Calculated properties

Task: estimate the HSE result for the O–Ga complex (Oᵢ–Ga_Zn) in IGZO (InGaZnO₄) (P2/m) (Ga and Zn ordered in rows, charge 0, spin 1/2, about C1 symmetry, nucleus: In with 6 O at 2.15 to 2.23 Å, 3.49 Å from the atom with the most spin) (remark: this charge is never the stable one; the isotropic part lacks core polarization).
Answer: principal ¹¹⁵In hyperfine coupling constant of smallest magnitude 2.27 MHz, intermediate-magnitude principal value of the ¹¹⁵In hyperfine tensor 2.37 MHz and largest-magnitude principal value of the ¹¹⁵In hyperfine tensor 3.37 MHz